Calculated properties

We ran DFT (r2SCAN) on AlGeSi$_4$Ti$_3$(103) surface (Cmc2$_1$, no. 36) and found that its E$_{surf}$ is 1.73 J/m^2.
We ran r2SCAN+D4 on 1T-molybdenum disulfide(10$\bar{1}$3) surface (P$\bar{3}$m1, no. 164) (remark: perhaps lowered by a distortion) and found that its E$_{surf}$ is 0.24 J/m^2.
We ran r2SCAN+U on the (210) face of Cd$_2$V$_2$O$_7$ (cadmium pyrovanadate) (Fd$\bar{3}$m, no. 227) (remark: perhaps lowered by a distortion) and found that its E$_{surf}$ is 0.86 J/m^2.
We ran DFT (r2SCAN) on the (102) surface of MgBeSi2P4 (I-4) and found that its E$_{surf}$ is 0.98 J/m^2.
When the (20-1) surface of K3BiO (Cm) is calculated with r2SCAN+rVV10 (remark: may be polar), the E$_{surf}$ is 0.26 J/m^2.
When the (102) surface of LuZnAsO (P4/nmm) is calculated with DFT (r2SCAN), the E$_{surf}$ is 0.75 J/m^2.
We ran r2SCAN+U on BCa$_6$H$_3$Mn$_8$Na$_2$O$_{45}$Si$_{15}$(010) surface (P1, no. 1) and found that its E$_{surf}$ is 0.71 J/m^2.
We ran r2SCAN+rVV10 on Cs$_3$F$_6$La(110) surface (Ia$\bar{3}$, no. 206) and found that its E$_{surf}$ is 0.34 J/m^2.
When the (102) surface of UTaC2 (Pnma) is calculated with DFT (r2SCAN), the E$_{surf}$ is 2.45 J/m^2.
When Ag$_2$HgI$_2$S(310) surface (Cmc2$_1$, no. 36) is calculated with r2SCAN+rVV10, the E$_{surf}$ is 0.22 J/m^2.
When the (3-1-21) surface of Hf3TaWSi3N (P-31m) is calculated with DFT-PBEsol, the E$_{surf}$ is 2.60 J/m^2.
When the (211) surface of Ti4AuAl11 (I4/mmm) is calculated with DFT (r2SCAN), the E$_{surf}$ is 1.67 J/m^2.